| Crystal | Symmetry | Case | Theory | Result |
|---|---|---|---|---|
| Bi₂Cu₂O₂SSe | P4mm | uniaxially strained by +2.4% along [001] | HSE06+D3(BJ) | V/N 16.0 Å^3/atom |
| Lu2ZrN3 | P-3m1 | on the lattice of Y2ZrN3 | mBEEF | calculated bandgap 0.00 eV |